compound & symmetry & functional & remark & E$_{form}$ [eV/atom] \\
\hline
Ga$_3$Al$_2$Sb$_2$As$_3$ & No. 8 & PBEsol & - & -0.3 \\
InGaNAs & Pmn21 & optPBE-vdW & - & -0.1 \\
strontium gold germanide SrAuGe$_3$ & No. 107 & r2SCAN & - & -0.4 \\
SiBiS3 & P-31m & vdW-DF3-opt2 & doubtful: it includes the strain energy of another functional's geometry & -0.6 \\
dipotassium cyanamide (K$_2$CN$_2$) & No. 12 & r2SCAN & - & -0.6 \\
NaSbSe$_2$ & No. 160 & r2SCAN-L & - & -0.7 \\
BaSr2La3N3O3 & Cm & PBEsol & doubtful: it relaxed to a cell whose proportions differ from the given one's by over 8% & -2.0 \\
SrMgO2 & P4/mmm & RPA@r2SCAN & - & -2.7 \\
vanadium rhodium germanide VRhGe & No. 216 & optB86b-vdW & - & -0.4 \\
TiIr7 & Fm-3m & MS-B86bl & - & -0.4 \\
ScTaAl$_4$ intermetallic & No. 216 & rev-vdW-DF2 & doubtful: it includes the strain energy of another functional's geometry & -0.3 \\
TaRuRhAl & I-4m2 & PBEsol & - & -0.7 \\
AuLa$_2$LiO$_2$Se$_2$ & No. 115 & PBEsol & - & -2.2 \\
magnesium mercury sulfide MgHg$_3$S$_4$ & No. 215 & PET-MAD-S 1.6 (machine-learned potential) & - & -0.6 \\
Nb4B2SnS & P-6m2 & LDA & - & -0.8 \\
BaLa$_2$Co intermetallic & No. 160 & HSE06 & - & 0.1 \\
strontium hexafluorozirconate (SrZrF$_6$) & No. 225 & LDA & - & -4.1 \\
TiIr$_2$In intermetallic & No. 139 & BLYP & - & -0.5 \\
half-Heusler TiRhSb & F-43m & PET-OMat-S (machine-learned potential) & - & -0.8 \\
HgGeF6 & R-3 & r2SCAN & - & -2.3 \\
AgCd2GaO4 & Pmn21 & PBEsol & - & -1.1 \\
ZrAg$_5$ intermetallic & No. 189 & PBEsol & - & 0.0 \\
vanadium copper silicide V$_2$CuSi & No. 123 & RPA@r2SCAN & - & -0.2 \\
ZnZrO3 & Pnma & SevenNet-0 (machine-learned potential) & - & -2.5 \\
Ti$_2$VSn intermetallic & No. 123 & PET-OMat-S (machine-learned potential) & - & -0.2 \\
AuRb$_2$Cs$_2$IBr$_2$ & No. 65 & r2SCAN & - & -1.6 \\
BaIn2 & Imma & PET-OMAD-S (machine-learned potential) & - & -0.5 \\
ZrPtIn intermetallic & No. 194 & LDA & doubtful: it includes the strain energy of another functional's geometry & -0.8 \\
lithium indium disulfide (LiInS$_2$) & No. 115 & PBEsol+D3(BJ) & - & -1.0 \\
TaBiSrBaO$_6$ & No. 8 & LDA & doubtful: it includes the strain energy of another functional's geometry & -2.9 \\
HfK$_2$Cl$_4$Br$_2$ & No. 87 & TM & - & -2.0 \\
WNi$_3$In$_2$ intermetallic & No. 123 & RPA@r2SCAN & - & 0.0 \\